First-principles data

We ran r2SCAN on Ru2InSi (P4/mmm, no. 123) and found that its field gradient Vzz (Ru) is 2.64 ×10²¹ V/m², its field gradient's asymmetry (Ru) is 0.00, its quadrupole coupling size (Ru) is 29.4 MHz, its highest NQR line (Ru) is 8.81 MHz, its field gradient Vzz (In) is 0.75 ×10²¹ V/m² and its field gradient's asymmetry (In) is 0.00.

We ran r2SCAN on MgHf3 (I4/mmm) and found that its field gradient Vzz (Mg) is 1.01 ×10²¹ V/m², its field gradient's asymmetry (Mg) is 0.00, its quadrupole coupling size (Mg) is 4.87 MHz and its highest NQR line (Mg) is 1.46 MHz.

We ran r2SCAN+rVV10 on Ba2InO (Cmcm, no. 63) and found that its field gradient Vzz (In) is 11.2 ×10²¹ V/m², its field gradient's asymmetry (In) is 0.68, its quadrupole coupling size (In) is 209 MHz, its highest NQR line (In) is 33.5 MHz, its field gradient Vzz (O) is -2.17 ×10²¹ V/m² and its field gradient's asymmetry (O) is 0.58.

We ran r2SCAN+rVV10 on BiP (C2/m, no. 12) and found that its field gradient Vzz (Bi) is 48.7 ×10²¹ V/m², its field gradient's asymmetry (Bi) is 0.17, its quadrupole coupling size (Bi) is 497 MHz, its highest NQR line (Bi) is 82.6 MHz, its field gradient Vzz (P) is 4.13 ×10²¹ V/m² and its field gradient's asymmetry (P) is 0.80.

When Ca2CuRuO6 (P21/c, no. 14) is calculated with r2SCAN+U, the field gradient Vzz (Ca) is -2.09 ×10²¹ V/m², the field gradient's asymmetry (Ca) is 0.20, the quadrupole coupling size (Ca) is 2.07 MHz, the highest NQR line (Ca) is 0.441 MHz, the field gradient Vzz (Cu) is -2.01 ×10²¹ V/m² and the field gradient's asymmetry (Cu) is 0.95.

When KIn2F7 (Immm, no. 71) is calculated with r2SCAN, the field gradient Vzz (In) is 3.23 ×10²¹ V/m², the field gradient's asymmetry (In) is 0.40, the quadrupole coupling size (In) is 60.4 MHz and the highest NQR line (In) is 9.93 MHz.

We ran r2SCAN on V2AlC MAX phase and found that its field gradient Vzz (V) is 1.67 ×10²¹ V/m², its field gradient's asymmetry (V) is 0.00, its quadrupole coupling size (V) is 2.09 MHz, its highest NQR line (V) is 0.449 MHz, its field gradient Vzz (Al) is -3.43 ×10²¹ V/m² and its field gradient's asymmetry (Al) is 0.00.

When Ba2Ag6ZnSn (R-3m, no. 166) is calculated with r2SCAN, the field gradient Vzz (Ba) is -4.18 ×10²¹ V/m², the field gradient's asymmetry (Ba) is 0.00, the quadrupole coupling size (Ba) is 23.8 MHz, the highest NQR line (Ba) is 11.9 MHz, the field gradient Vzz (Ag) is -8.82 ×10²¹ V/m² and the field gradient's asymmetry (Ag) is 0.42.

When Cs2LiAlBi2 (Ibam, no. 72) is calculated with r2SCAN+rVV10, the field gradient Vzz (Bi) is -32.1 ×10²¹ V/m², the field gradient's asymmetry (Bi) is 0.10, the quadrupole coupling size (Bi) is 327 MHz and the highest NQR line (Bi) is 54.5 MHz.

When PtSbS (Pca21, no. 29) is calculated with r2SCAN, the field gradient Vzz (Sb) is 25.1 ×10²¹ V/m², the field gradient's asymmetry (Sb) is 0.33, the quadrupole coupling size (Sb) is 329 MHz, the highest NQR line (Sb) is 96.7 MHz, the field gradient Vzz (S) is -9.88 ×10²¹ V/m² and the field gradient's asymmetry (S) is 0.41.

When CaBi2O4 (Imma, no. 74) is calculated with r2SCAN, the field gradient Vzz (Ca) is -0.71 ×10²¹ V/m², the field gradient's asymmetry (Ca) is 0.79, the quadrupole coupling size (Ca) is 0.702 MHz and the highest NQR line (Ca) is 0.140 MHz.

We ran r2SCAN on K2AgBiF6 (P21/c, no. 14) and found that its field gradient Vzz (K) is -1.37 ×10²¹ V/m², its field gradient's asymmetry (K) is 0.93, its quadrupole coupling size (K) is 2.00 MHz, its highest NQR line (K) is 1.13 MHz, its field gradient Vzz (Ag) is -2.46 ×10²¹ V/m² and its field gradient's asymmetry (Ag) is 0.33.

When Zr2FeCo (P4/mmm, no. 123) is calculated with r2SCAN, the field gradient Vzz (Co) is 0.84 ×10²¹ V/m², the field gradient's asymmetry (Co) is 0.00, the quadrupole coupling size (Co) is 8.53 MHz and the highest NQR line (Co) is 1.83 MHz.

We ran r2SCAN+rVV10 on La2ONAt (C2/m, no. 12) and found that its field gradient Vzz (O) is 1.20 ×10²¹ V/m², its field gradient's asymmetry (O) is 0.41, its quadrupole coupling size (O) is 0.740 MHz, its highest NQR line (O) is 0.215 MHz, its field gradient Vzz (N) is -0.60 ×10²¹ V/m² and its field gradient's asymmetry (N) is 0.14.

We ran r2SCAN on V5Se2S6 (C2/m, no. 12) and found that its field gradient Vzz (Se) is 3.09 ×10²¹ V/m² and its field gradient's asymmetry (Se) is 0.41.

When CrB-type SrGe is calculated with r2SCAN, the field gradient Vzz (Sr) is -1.88 ×10²¹ V/m², the field gradient's asymmetry (Sr) is 0.65, the quadrupole coupling size (Sr) is 13.9 MHz, the highest NQR line (Sr) is 2.23 MHz, the field gradient Vzz (Ge) is -12.7 ×10²¹ V/m² and the field gradient's asymmetry (Ge) is 0.68.